Formula, Symmetry, System, Method, Remark, EA [eV], expt.
(11-20) Ac2 S2 Te1 surface, #164, film 9.7 angstroms in thickness, r2SCAN+D4, -, 2.24, -
S8 Se2 Ta2 W3, #8, "2D form, 1-layer slab", r2SCAN, -, 5.55, -
(100) Br2 Cl4 Pd1 Tl2 surface, #139, film 6.9 angstroms in thickness, PBEsol, -, 5.96, -
(010) C1 Li1 N1 S1 surface, #62, film 7.3 angstroms in thickness, HSE06, "doubtful: the cells may differ in a second way, such as a distortion that only some of them made, so their differences needn't come from the stated change", 1.63, -
S6 Sn2 Ti1, -, 2D form, rev-vdW-DF2, -, 6.43, -
(100) Al1 Ga1 P2 surface, #12, film 19.3 angstroms in thickness, HSE06, -, 3.75, -
(010) Cs1 F1 H2 Na2 surface, #71, film 11.5 angstroms in thickness, HISS+SOC, -, 0.60, -
(110) Al2 C1 S1 surface, #122, film 5.3 angstroms in thickness, HISS, -, 3.84, -
Ga2 S1 Se1, -, "substitutional Sb impurity at the Se site (SbSe) in a sheet, 1 out of 8", r2SCAN+D4, doubtful, 5.41, -
S10 Sn2 Ti2 Zr1, #12, "2D form, 1-layer slab", r2SCAN+rVV10, -, 5.84, -
HgGa2Po4, I-42m, "(101) surface, 5.5 Å film", r2SCAN, -, 3.82, -
(010) Al1 As1 In1 P1 surface, #8, film 4.1 angstroms in thickness, sX-LDA, -, 3.76, -
(010) Al1 In4 N5 surface, #8, film 6.9 angstroms in thickness, HSE06, -, 4.22, -
(11-20) Cd4 Se5 Zn1 surface, #160, film 6.3 angstroms in thickness, HSE06, -, 3.80, -
(11-20) Ca2 Mg1 O3 surface, #164, film 4.9 angstroms in thickness, rev-vdW-DF2, -, 2.43, -
InAl4PAs4, Cm, "(010) surface, 8.1 Å film", HSE06, -, 3.96, -
(010) Cd4 Mg1 Se2 Te3 surface, #8, film 6.7 angstroms in thickness, r2SCAN, -, 3.67, -
(110) K2 Pt1 surface, #225, film 10.6 angstroms in thickness, r2SCAN, -, 1.74, -
monoclinic HfO2, P21/c, "(110) surface, 7.2 Å film", r2SCAN, -, 1.79, HfO2 (phase not stated): electron affinity 2.7 eV
S1 Se1 Sn1, #186, "2D form, 2-layer-thick film", LDA, doubtful, 5.93, -
BiSb3S3Te3, Pm, "sheet, 2 layers", revTPSS, doubtful, 4.45, -
KBiO2, C2/c, "(100) surface, 6.4 Å film", LDA, -, 3.10, -
(11-20) Ba2 Pd1 Se1 surface, #166, film 4.6 angstroms in thickness, mBEEF, -, 2.05, -
Ag1 B1 Se2, -, "(110) slab, thickness ≈ 8 Å, indices referred to the ordered cell", HSE06, -, 3.49, -
(11-20) wurtsalt ZnZrN2 surface, -, film 9.8 angstroms in thickness, r2SCAN, -, 1.94, -
(110) Ba2 Hf3 O8 surface, #12, film 5.7 angstroms in thickness, TM, doubtful: the result may have an error that comes from the set-up or the analysis, 2.35, -
PbZrO3, P21/c, "(010) surface, 11.1 Å film", r2SCAN+rVV10, -, 2.02, -
(010) Cd3 S3 Se1 Zn1 surface, #8, film 8.1 angstroms in thickness, HISS, -, 3.70, -
(100) Ge1 Si3 surface, #115, "slab thickness 5.8 Å, H-passivated", r2SCAN, -, 3.23, -
(110) Cd1 Pb4 S5 surface, #79, film 19.4 angstroms in thickness, r2SCAN, -, 3.11, -
AgCdGaTe3, Cm, "(010) surface, 4.4 Å film", WC, -, 3.14, -
(010) Cd1 Te1 surface, #61, film 18.4 angstroms in thickness, WC, -, 4.05, "Cd1 Te1 (zinc blende, F-43m): electron affinity 4.28 eV (300 K)"